Compound; Case; Theory; Remark; Result
Al adatom on the Ca-terminated C15 Al2Ca(100) surface; unreconstructed surface, lowest-energy termination; DFT (PBEsol); "the same calculation in r2SCAN missed its lab check on pure metals' adatoms; this ideal face wouldn't be stable in equilibrium"; "migration barrier (along the slower of two perpendicular surface axes) 0.83 eV; activation energy of diffusion, formation plus migration (along the slower of two perpendicular surface axes, stoichiometric crystal at 300 °C) 1.29 eV; migration barrier (along the faster of two perpendicular surface axes) 0.62 eV; activation energy of diffusion, formation plus migration (along the faster of two perpendicular surface axes, stoichiometric crystal at 300 °C) 1.08 eV"
diffusion of the Mo vacancy along the coincidence interface of tetragonal MoSi2(110) with Si-terminated 3C-SiC(111); matched at 4:9 surface cells, rotated by 0.1°, SiC strained by -2% and -2.3%; RPBE; "the same calculation in r2SCAN missed its lab check; an idealized interface; may depend on the cell's width"; "migration barrier (along [-111]) 3.45 eV; migration barrier (in the plane, perpendicular to [-111]) 3.67 eV; migration barrier in the easiest direction minus the bulk's -1.88 eV; migration barrier in the easiest direction minus the bulk's, plus the segregation energy -3.26 eV"